{"compound": "ScPd5P", "space_group": "P4/mmm", "system": "(001) slab", "method": "r²SCAN", "work function [eV]": 5.28}
{"compound": "K2NiF4-type Rb2ZnF4", "space_group": "I4/mmm", "method": "HSE06", "net moment [μB/atom]": 0.00}
{"compound": "ordered CuGaTe1.5Se0.5", "space_group": "C2", "method": "r²SCAN", "remark": "no self-trapped carrier was found", "hole self-trapping energy [eV]": 0.00}
{"compound": "K3Hg8In3", "space_group": "Immm", "system": "(012) slab", "method": "r2SCAN+rVV10", "surface energy [J/m2]": 0.50}
{"compound": "Ba3Sb2O", "space_group": "Pbam", "method": "r2SCAN+rVV10", "shear modulus [GPa]": 22, "Young's modulus [GPa]": 54}
{"compound": "Li12AuPa3Se16", "space_group": "C2", "method": "r2SCANh", "net moment [μB/atom]": 0.00}
{"compound": "CsAsSe3", "space_group": "P21/c", "method": "r2SCAN+rVV10", "energy of formation [eV/atom]": -0.58}
{"compound": "PtSi64", "space_group": "R-3m", "method": "r2SCANh", "net moment [μB/atom]": 0.00}
{"compound": "Ca3Al2P4", "space_group": "C2/c", "method": "r2SCAN+rVV10", "net moment [μB/atom]": 0.00}
{"compound": "BaPd2O4", "space_group": "I41/a", "method": "r²SCAN", "bulk modulus [GPa]": 98}
{"compound": "Ni3O2(BO3)", "space_group": "Pbam", "method": "HSE06", "remark": "the magnetic order is undecided", "largest atomic moment [μB]": 1.72, "magnetisation [T]": 0.43, "lead of parallel spins over the best other order [meV per magnetic atom]": -4}
{"compound": "4Ha-NbSe2", "method": "r2SCAN+rVV10", "remark": "the magnetic order is undecided", "largest atomic moment [μB]": 0.55, "magnetisation [T]": 0.15, "size of the spin polarisation at Fermi level [%]": 64, "lead of parallel spins over the best other order [meV per magnetic atom]": 1}